Calculations on a Vac_W[0] center (site 3 of 3) in S5Se3VW3 (space group Pm) (vs. pure elements, 24 atoms/cell) with optB86b-vdW (remark: doubtful: it includes the strain energy of another functional's geometry) yield an E_form of 5.2 eV.

Calculations on a neutral Ca vacancy in Ca2Cu4GaSi3 (space group P-4m2) (30-atom cell, from the pure elements) with DFT (LDA) (remark: doubtful: it includes the strain energy of another functional's geometry) yield an E_form of 4.0 eV.

Calculations on a V_Se[0] center (site 4 of 4) in HfPt3Se8 (space group P-3m1) (vs. pure elements, 36 atoms/cell) with SOGGA (remark: doubtful: it includes the strain energy of another functional's geometry) yield an E_form of 2.0 eV.

With DFT-PBEsol, we obtain for a V_Ag[0] center in AgMg4Pt2 (space group R-3m) (vs. pure elements, 28 atoms/cell) an E_form of 0.8 eV.

Calculations on a neutral In interstitial in Ca2AgIn5 (space group I4/mmm) (32-atom cell, from the pure elements) with DFT-PBEsol (remark: doubtful: a reported test of magnetic order or of stability may not show what is said of it) yield an E_form of -0.6 eV.

With rVV10, we obtain for a V_Te[0] center (site 2 of 2) in ordered PtSSe0.6Te0.4 (space group P3m1) (vs. pure elements, 45 atoms/cell) an E_form of 1.3 eV.

Calculations on a V_In[0] center (site 3 of 4) in CaIn9La2 (space group P4/mmm) (vs. pure elements, 24 atoms/cell) with PET-OMAD-S (machine-learned potential) yield an E_form of 0.9 eV.

Calculations on an In_i[0] center in ordered Sc0.25In0.5Al0.25N (space group P3m1) (vs. pure elements, 32 atoms/cell) with DFT-HSE06 (remark: doubtful: it includes the strain energy of another functional's geometry) yield an E_form of 7.1 eV.

With DFT-HSE06, we obtain for an Ag_As[0] center in Ag3AsSe4 (space group P-43m) (vs. pure elements, 32 atoms/cell) (remark: doubtful: it includes the strain energy of another functional's geometry) an E_form of 2.4 eV.

Calculations on a neutral Ca vacancy in Na3Ca2TaO6 (space group Fddd) (24-atom cell, from the pure elements) with DFT-HSE06 (remark: doubtful: it includes the strain energy of another functional's geometry) yield an E_form of 9.2 eV.

With DFT-HSE06, we obtain for a V_Ag[0] center in AgCuMgY (space group F-43m) (vs. pure elements, 32 atoms/cell) (remark: doubtful: it includes the strain energy of another functional's geometry) an E_form of 0.6 eV.

With PET-OMat-S (machine-learned potential), we obtain for a V_Sn[0] center (site 1 of 4) in ordered SnS0.75Se0.25Te (space group P3m1) (vs. pure elements, 36 atoms/cell) (remark: doubtful: it includes the strain energy of another functional's geometry) an E_form of 0.9 eV.

Calculations on a V_S[0] center (site 9 of 9) in a sheet of HfS9SeSn4 (vs. pure elements, 30 atoms/cell) with PET-OMAD-S (machine-learned potential) yield an E_form of 1.8 eV.

Calculations on a V_Ti[0] center (site 1 of 2) in Al4C6Ti3 (space group R-3m) (vs. pure elements, 52 atoms/cell) with DFT-r2SCAN yield an E_form of 9.1 eV.

Calculations on a neutral O vacancy (site 1 of 2) in La2IrRhP2O2 (space group P-4m2) (32-atom cell, from the pure elements) with optB88-vdW (remark: doubtful: it includes the strain energy of another functional's geometry) yield an E_form of 5.7 eV.

Calculations on a neutral Hf vacancy (site 3 of 3) in Hf3MoC2Si2 (space group P3m1) (32-atom cell, from the pure elements) with DFT-PBEsol yield an E_form of 5.0 eV.